compound	symmetry	method	bulk modulus [GPa]
Sc4Y2AlGaN8	Fmmm	PET-OMAD-S (machine-learned potential)	192